amorphous InGaZnO4 of low density (5.24 g/cm³), In atom (neighbours O at 2.15, 2.23, 2.25, 2.30 and 2.47 Å; H at 1.75 Å; nearest metal Zn at 2.96 Å; 1.75 Å from the defect) at interstitial H (charge -1; as H on metal; nearest metals In at 1.7 Å, Ga at 2.7 Å, Zn at 3.0 Å, Zn at 3.3 Å and Ga at 3.5 Å) / LAK on r2SCAN geometries (remark: such values missed their lab check, which had only other elements; a learned potential made the glass; usually not the lowest form at this charge; the sign means little, as η is near 1) / quadrupole coupling C_Q of ¹¹⁵In: -313 MHz / field-gradient asymmetry η: 0.95
amorphous In-Ga-Zn oxide (In:Ga:Zn = 2:1:2), In atom (with a share of the trapped electrons; neighbours O at 2.08, 2.12, 2.25 and 2.31 Å; nearest metal In at 2.93 Å; 2.76 Å from the defect) at interstitial H (charge -1; as a hydroxyl; nearest metals Zn at 2.4 Å, Ga at 2.5 Å, Ga at 2.6 Å, In at 2.8 Å and Ga at 2.8 Å) / DFT-r2SCAN (remark: such values missed their lab check, which had only other elements; a learned potential made the glass; the structure isn't a minimum in HSE06; it may ionize in a larger cell; metals trap two of the electrons, and in HSE06 such forms are almost never as stable as charge +1; includes a lasting rearrangement of the glass; the sign means little, as η is near 1) / quadrupole coupling C_Q of ¹¹⁵In: 205 MHz / field-gradient asymmetry η: 0.82
amorphous indium gallium zinc oxide with an atomic ratio of In:Ga:Zn = 10:1:1, In atom (bonded to 6 O at 2.11 to 2.41 Å), defect-free, quenched sample 4 / DFT-r2SCAN (remark: such values missed their lab check, which had only other elements; a learned potential made the glass) / quadrupole coupling C_Q of ¹¹⁵In: 214 MHz / field-gradient asymmetry η: 0.89
amorphous indium gallium zinc oxide with an atomic ratio of In:Ga:Zn = 1:2:1, In atom (bonded to 5 O; 2.49 Å from the defect) at interstitial H (charge +1; as a hydroxyl; nearest metals In at 2.5 Å, Ga at 2.5 Å, In at 2.6 Å, Ga at 3.0 Å and Ga at 3.0 Å) / HSE06 on r2SCAN geometries (remark: such values missed their lab check, which had only other elements; a learned potential made the glass; includes a lasting rearrangement of the glass) / quadrupole coupling C_Q of ¹¹⁵In: -223 MHz
non-crystalline In-Ga oxide of metal composition In:Ga = 1:2, In atom (bonded to 6 O; 3.76 Å from the defect) at interstitial H (charge -1; as H on metal; nearest metals Ga at 1.5 Å, Ga at 2.2 Å, Ga at 2.8 Å, Ga at 3.1 Å and Ga at 3.7 Å) / LAK on r2SCAN geometries (remark: such values missed their lab check, which had only other elements; a learned potential made the glass; usually not the lowest form at this charge; includes a lasting rearrangement of the glass) / quadrupole coupling C_Q of ¹¹⁵In: 141 MHz
amorphous indium gallium zinc oxide with an atomic ratio of In:Ga:Zn = 2:1:3, In atom (bonded to 6 O; to 5 O without the defect; 3.81 Å from the defect) at an O vacancy holding one H (charge -1; as H on metal; the missing O was bonded to 1 In, 2 Ga and 1 Zn; nearest metals Ga at 1.3 Å, In at 1.7 Å, Zn at 2.7 Å, Ga at 3.1 Å and Zn at 3.3 Å) / HSE06 on r2SCAN geometries (remark: such values missed their lab check, which had only other elements; a learned potential made the glass; metals trap two of the electrons, and in HSE06 such forms are almost never as stable as charge +1) / quadrupole coupling C_Q of ¹¹⁵In: 180 MHz
amorphous indium gallium zinc oxide with an atomic ratio of In:Ga:Zn = 4:1:1, In atom (bonded to 5 O; 3.87 Å from the defect) at an O vacancy (charge 0; the missing O was bonded to 3 In and 1 Zn; nearest metals In at 1.9 Å, In at 2.0 Å, In at 2.4 Å, Zn at 2.7 Å and Ga at 3.6 Å) / DFT-r2SCAN (remark: such values missed their lab check, which had only other elements; a learned potential made the glass; it may ionize in a larger cell) / quadrupole coupling C_Q of ¹¹⁵In: -128 MHz / field-gradient asymmetry η: 0.55
amorphous indium gallium zinc oxide with an atomic ratio of In:Ga:Zn = 1:3:6, In atom (bonded to 5 O at 2.03 to 2.47 Å), defect-free, quenched sample 1 / LAK on r2SCAN geometries (remark: such values missed their lab check, which had only other elements; a learned potential made the glass) / quadrupole coupling C_Q of ¹¹⁵In: 263 MHz
amorphous In2O3, In atom (bonded to 6 O at 2.14 to 2.30 Å), defect-free, quenched sample 2 / LAK on r2SCAN geometries (remark: such values missed their lab check, which had only other elements; a learned potential made the glass) / quadrupole coupling C_Q of ¹¹⁵In: -141 MHz
amorphous indium gallium zinc oxide with an atomic ratio of In:Ga:Zn = 2:1:1, In atom (neighbours O at 2.08, 2.10, 2.20, 2.20, 2.22 and 2.35 Å; nearest metal Ga at 3.05 Å; 2.58 Å from the defect) at interstitial H (charge +1; as a hydroxyl; nearest metals Zn at 2.3 Å, In at 2.6 Å, In at 2.7 Å, In at 2.9 Å and In at 2.9 Å) / DFT-r2SCAN (remark: such values missed their lab check, which had only other elements; a learned potential made the glass) / quadrupole coupling C_Q of ¹¹⁵In: 262 MHz / field-gradient asymmetry η: 0.08
amorphous In-Zn oxide (In:Zn = 5:1), In atom (bonded to 6 O; 2.49 Å from the defect) at interstitial H (charge -1; as a hydroxyl; nearest metals Zn at 2.1 Å, In at 2.5 Å, In at 2.5 Å, In at 2.6 Å and In at 3.2 Å) / LAK on r2SCAN geometries (remark: such values missed their lab check, which had only other elements; a learned potential made the glass; it may ionize in a larger cell; metals trap two of the electrons, and in HSE06 such forms are almost never as stable as charge +1) / quadrupole coupling C_Q of ¹¹⁵In: 122 MHz
amorphous indium gallium zinc oxide with an atomic ratio of In:Ga:Zn = 4:2:3, In atom (bonded to 5 O; 2.62 Å from the defect) at interstitial H (charge +1; as a hydroxyl; nearest metals Zn at 2.5 Å, In at 2.6 Å, Ga at 2.6 Å, In at 3.3 Å and Ga at 3.4 Å) / DFT-r2SCAN (remark: such values missed their lab check, which had only other elements; a learned potential made the glass; includes a lasting rearrangement of the glass) / quadrupole coupling C_Q of ¹¹⁵In: 213 MHz / field-gradient asymmetry η: 0.60
amorphous indium gallium zinc oxide with an atomic ratio of In:Ga:Zn = 5:1:3, In atom (bonded to 6 O; 2.84 Å from the defect) at an O vacancy holding two H (charge +2; as one H on metal and a hydroxyl; the missing O was bonded to 3 In and 1 Zn; nearest metals In at 2.1 Å, In at 2.1 Å, In at 2.6 Å, Zn at 2.7 Å and In at 3.6 Å) / HSE06 on r2SCAN geometries (remark: such values missed their lab check, which had only other elements; a learned potential made the glass; includes a lasting rearrangement of the glass) / quadrupole coupling C_Q of ¹¹⁵In: -205 MHz
non-crystalline In-Zn oxide of metal composition In:Zn = 1:1, In atom (bonded to 6 O at 2.11 to 2.40 Å), defect-free, quenched sample 1 / DFT-r2SCAN (remark: such values missed their lab check, which had only other elements; a learned potential made the glass) / quadrupole coupling C_Q of ¹¹⁵In: 179 MHz / field-gradient asymmetry η: 0.46
non-crystalline In-Ga oxide of metal composition In:Ga = 2:1, In atom (with a share of the trapped electrons; neighbours O at 2.09, 2.14, 2.17 and 2.37 Å; nearest metal Ga at 2.91 Å; 1.74 Å from the defect) at an O vacancy (charge 0; the missing O was bonded to 1 In and 2 Ga; nearest metals In at 1.7 Å, Ga at 1.8 Å, Ga at 2.5 Å, Ga at 3.3 Å and In at 3.4 Å) / LAK on r2SCAN geometries (remark: such values missed their lab check, which had only other elements; a learned potential made the glass; includes a lasting rearrangement of the glass) / quadrupole coupling C_Q of ¹¹⁵In: 401 MHz / field-gradient asymmetry η: 0.07
amorphous indium gallium zinc oxide with an atomic ratio of In:Ga:Zn = 3:1:2, In atom (bonded to 6 O at 2.04 to 2.63 Å), defect-free, quenched sample 4 / HSE06 on r2SCAN geometries (remark: such values missed their lab check, which had only other elements; a learned potential made the glass; the sign means little, as η is near 1) / quadrupole coupling C_Q of ¹¹⁵In: -157 MHz
amorphous indium gallium zinc oxide with an atomic ratio of In:Ga:Zn = 2:2:1, In atom (bonded to 6 O; 2.54 Å from the defect) at interstitial H (charge +1; as a hydroxyl; nearest metals Ga at 2.4 Å, In at 2.5 Å, Ga at 2.7 Å, Ga at 2.8 Å and In at 3.2 Å) / HSE06 on r2SCAN geometries (remark: such values missed their lab check, which had only other elements; a learned potential made the glass) / quadrupole coupling C_Q of ¹¹⁵In: -304 MHz
non-crystalline In-Zn oxide of metal composition In:Zn = 2:1, In atom (bonded to 5 O; 3.59 Å from the defect) at interstitial H (charge -1; as H on metal; nearest metals In at 1.9 Å, In at 2.1 Å, In at 3.6 Å, In at 3.7 Å and In at 3.8 Å) / DFT-r2SCAN (remark: such values missed their lab check, which had only other elements; a learned potential made the glass; usually not the lowest form at this charge) / quadrupole coupling C_Q of ¹¹⁵In: 252 MHz / field-gradient asymmetry η: 0.39
non-crystalline In-Ga oxide of metal composition In:Ga = 3:1, In atom (bonded to 6 O; to 5 O without the defect; 3.86 Å from the defect) at interstitial H (charge -1; as H on metal; nearest metals Ga at 1.5 Å, In at 2.3 Å, In at 2.5 Å, In at 3.3 Å and Ga at 3.4 Å) / HSE06 on r2SCAN geometries (remark: such values missed their lab check, which had only other elements; a learned potential made the glass; usually not the lowest form at this charge; includes a lasting rearrangement of the glass) / quadrupole coupling C_Q of ¹¹⁵In: 257 MHz
amorphous In-Ga-Zn oxide (In:Ga:Zn = 3:1:1), In atom (bonded to 6 O; 3.72 Å from the defect) at an O vacancy (charge 0; the missing O was bonded to 3 In; nearest metals In at 1.7 Å, In at 1.8 Å, In at 2.2 Å, In at 3.2 Å and Ga at 3.6 Å) / DFT-r2SCAN (remark: such values missed their lab check, which had only other elements; a learned potential made the glass) / quadrupole coupling C_Q of ¹¹⁵In: -276 MHz / field-gradient asymmetry η: 0.29
amorphous indium gallium zinc oxide with an atomic ratio of In:Ga:Zn = 3:2:1, In atom (neighbours O at 2.16, 2.18, 2.19 and 2.25 Å; H at 1.78 Å; nearest metal Ga at 2.93 Å; 1.78 Å from the defect) at an O vacancy holding two H (charge 0; as two H on metals; the missing O was bonded to 2 In and 1 Zn; nearest metals In at 2.0 Å, Zn at 2.3 Å, In at 2.4 Å, Ga at 2.8 Å and Ga at 3.4 Å) / LAK on r2SCAN geometries (remark: such values missed their lab check, which had only other elements; a learned potential made the glass) / quadrupole coupling C_Q of ¹¹⁵In: -280 MHz / field-gradient asymmetry η: 0.39